crystal; symmetry; system; theory; remark; γ_surf [J/m^2]
Fe2SiP; Pmc21; (010) surface, 5.9 Å film; PBEsol; doubtful; 3.48